Calculated properties

Task: estimate the r2SCAN+D3(BJ)-ATM result for Cs2SrZn2S4 [C2/m].
Answer: formation energy per atom -1.5 eV/atom

Task: estimate the rev-vdW-DF2 result for cubic ScHfIrCu [F$\bar{4}$3m, cubic] (remark: doubtful: it includes the strain energy of another functional's geometry).
Answer: formation energy per atom -0.7 eV/atom

Q: What does rMS-RPBEl give for tetragonal ordered BaMg$_{0.5}$Zn$_{1.5}$Si$_{2}$ [P$\bar{4}$m2, tetragonal] (remark: doubtful: it includes the strain energy of another functional's geometry)?
A: The formation energy per atom is -0.2 eV/atom.

Q: What does OFR2 give for tetragonal LaRuGe [P4/nmm, tetragonal] (remark: doubtful: it includes the strain energy of another functional's geometry)?
A: The formation energy per atom is -0.7 eV/atom.

Q: What does DFT (r2SCAN) give for SrLaGe4 [I-4m2] (remark: doubtful: it includes the strain energy of another functional's geometry)?
A: The formation energy per atom is -0.6 eV/atom.

Q: What does SevenNet-l3i5 (machine-learned potential) give for monoclinic Hf$_{2}$TiSnS$_{8}$ [P2/m, monoclinic] (remark: doubtful: it includes the strain energy of another functional's geometry)?
A: The formation energy per atom is -1.2 eV/atom.

Task: estimate the DFT (LDA) result for tetragonal zinc diarsenide [P4$_{3}$2$_{1}$2, tetragonal] (remark: doubtful: it includes the strain energy of another functional's geometry).
Answer: formation energy per atom -0.1 eV/atom
When ZnAs2 (P21/c) is measured, the formation enthalpy is -10 kcal/mol (298 K).

Q: What does hybrid DFT (HSE06) give for tetragonal MgHfPt$_{2}$Sb$_{2}$ [I$\bar{4}$2d, tetragonal] (remark: doubtful: it includes the strain energy of another functional's geometry)?
A: The formation energy per atom is -1.1 eV/atom.

Task: estimate the DFT (LDA) result for tetragonal scandium tantalate [I4$_{1}$/a, tetragonal] (remark: doubtful: it includes the strain energy of another functional's geometry).
Answer: formation energy per atom -3.5 eV/atom

Task: estimate the MACE-MPA-0 (machine-learned potential) result for cubic MgPd$_{2}$Cu [Fm$\bar{3}$m, cubic].
Answer: formation energy per atom -0.5 eV/atom

Task: estimate the r2SCAN+D3(BJ) result for a sheet of trigonal HgGaTeI [P3m1, trigonal] (thickness 1 layer).
Answer: formation energy per atom -0.4 eV/atom

Q: What does r2SCAN+SOC give for tetragonal WRh$_{2}$ [I4$_{1}$/amd, tetragonal]?
A: The formation energy per atom is -0.2 eV/atom.

Task: estimate the hybrid DFT (HSE06) result for orthorhombic Sc$_{5}$BiTe$_{4}$ [Immm, orthorhombic] (remark: doubtful: it includes the strain energy of another functional's geometry).
Answer: formation energy per atom -1.2 eV/atom

Task: estimate the DFT (r2SCAN) result for monoclinic Sn$_{3}$Ge$_{3}$Se$_{2}$S$_{2}$Te$_{2}$ [Cm, monoclinic] (remark: doubtful: it includes the strain energy of another functional's geometry).
Answer: formation energy per atom -0.2 eV/atom

Task: estimate the DFT (r2SCAN) result for rhombohedral ZrTi$_{6}$Sn$_{4}$ [R$\bar{3}$m, rhombohedral].
Answer: formation energy per atom -0.4 eV/atom

Task: estimate the DFT (r2SCAN) result for rhombohedral Co$_{2}$Pt$_{3}$Cu$_{3}$ [R3m, rhombohedral].
Answer: formation energy per atom 0.1 eV/atom